crystal	space group	system	functional	remark	surface formation energy [J m⁻²]
Ca2TiO4	Pbca	(100) surface	r2SCAN	-	0.96
YHfRe3Os(21-30)	P6_3mc	-	r2SCAN	-	2.66
Eu3GaO(310)	I4/mcm	-	r2SCAN	-	0.80
TiWFe2Os2Al2(103)	I-42d	no spin	r2SCAN	-	3.35
rubidium cyanate(010)	Ima2	-	r2SCAN	-	0.22
Ti3VRe2O(111)	Fd-3m	-	r2SCAN	-	2.46
Th3InN(221)	Pm-3m	-	r2SCAN	-	1.27
V3WRe5Al(001)	P4mm	-	r2SCAN	-	2.76
Na2Pd9Hg(110)	P4/mmm	-	r2SCAN	-	1.14
OsBeSi(113)	Fdd2	-	r2SCAN	may be polar	2.56
Zr8ZnAl5	Cmmm	(201) surface	r2SCAN	-	1.98
CuBeGaSe3(10-1)	P2_1	-	r2SCAN+rVV10	-	0.53
Na6O(SO4)2(331)	Fm-3m	-	r2SCAN+rVV10	-	0.50
Rb13NaMgGe16	P21/c	(010) surface	r2SCAN	perhaps lowered by a distortion	0.25
GeW18S35	P3m1	(10-12) surface	r2SCAN+rVV10	may be polar	1.07
ZrIrSi(100)	Pnma	-	r2SCAN	-	2.40
Li4YbMg4(110)	I4/mmm	-	r2SCAN	-	0.54
Lu2TaS6(11-23)	P-31m	-	r2SCAN+D4	-	0.27
RhPbBi	Fmmm	(110) surface	r2SCAN	-	0.35
Sc20O19(120)	I4/m	-	r2SCAN+rVV10	-	1.31
α-zinc orthovanadate(130)	-	-	r2SCAN	-	0.69
manganese disilicide(20-3)	C2/m	no spin	r2SCAN	-	2.06
Ge2NbOF7(010)	Pc	-	r2SCAN+rVV10	-	0.13
EuNi2As2(102)	P4/nmm	-	r2SCAN	-	0.99
SrLaAlGeO6(02-21)	R3	-	r2SCAN	-	1.31
Ni(NO3)2	R-3	(10-11) surface	r2SCAN+U+rVV10	-	0.51
Tl3GaTe4(100)	I-42m	-	r2SCAN+rVV10	-	0.32
Cu2ZnSiO4(112)	I-42d	-	r2SCAN	may be polar	0.98
PdPt3Sn4(10-10)	P-3m1	-	r2SCAN	-	0.99
KCa2Au4	I4/mmm	(001) surface	r2SCAN	-	0.36
Be19SiS19(11-20)	P3	-	r2SCAN	-	0.85
Ti2Co2GeTe	P-4m2	(201) surface, no spin	r2SCAN	may be polar	1.91